mBEEF gives Ru-site Pt (site 4 of 4) in Ru<sub>7</sub>Ni<sub>3</sub> (space group P-6m2) (14.3% Pt doping) a density of states within about 0.4 eV of the Fermi energy of 0.969 states/eV per atom, a spin polarisation of the electronic states near the Fermi level of -26.98 %, a total spin magnetic moment of the cell of 1.989 μB and a maximum local spin moment of 0.807 μB.
HSE12s gives a (001) slab of ordered Ta<sub>0.2</sub>Nb<sub>0.8</sub> (space group I4/m) (9.8-Å-thick slab) (remark: doubtful: it includes the strain energy of another functional's geometry) a surface energy per unit area of 2.48 J/m2.
PET-MAD-S 1.6 (machine-learned potential) predicts that ordered La<sub>4</sub>SbSe<sub>0.5</sub>S<sub>2.5</sub> (space group Fmmm) has a transverse acoustic velocity v<sub>T</sub> in polycrystalline form of 2.464 km s⁻¹ and a θ<sub>D</sub>^el of 268.5 K.
DFT-r2SCAN gives CdInSbS (space group R3m) a ΔE<sub>f</sub> of -0.47 eV atom⁻¹.
DFT-PBEsol gives neutral Se on the S site in Sr<sub>3</sub>SSe<sub>2</sub> (space group P-3m1) (24-atom host supercell, chemical potentials taken from the elemental phases) a defect formation enthalpy ΔH<sub>f</sub> of 0.27 eV.
DFT-HSE06 gives C-site B (next to 1 Si and 3 Ti) in WTiSi<sub>3</sub>C<sub>5</sub> (space group P3m1) (1 of 20 replaced) (remark: doubtful: the cells may differ in a second way, such as a distortion that only some of them made, so their differences needn't come from the stated change) a density of states within about 0.4 eV of the Fermi energy of 0.123 states/eV per atom.
HISS gives a (11-20) slab of RbScS<sub>2</sub> (space group R-3m) (11.4-Å-thick slab) a theoretical E<sub>g</sub>^dir of 3.428 eV.
DFT-HSE06 gives neutral As on the Sc site (next to 3 As and 3 S) in Sc<sub>6</sub>SbAs<sub>3</sub>S<sub>2</sub> (space group P-1) (36-atom simulation cell) a density of states within about 0.4 eV of the Fermi energy of 0.266 states/eV per atom.
HSE12 predicts that the (110) surface of CsAu2P (space group Cmcm) (8.7 Å film) has a valence band maximum below the vacuum level of 3.81 eV.
DFT-HSE06 predicts that the (110) surface of Co4Zn (space group I4/m) (7.8 Å film) has a theoretical energy band gap of 0.00 eV.
DFT-HSE06 gives SrS<sub>3</sub> (space group P-42<sub>1</sub>m) a ΔE<sub>f</sub> of -1.09 eV atom⁻¹.
DFT-PBEsol predicts that Sc2NbPt9 (space group P4/mmm) has a lattice parameter along the a axis of 3.953 Å and a length of lattice vector c of 11.86 Å.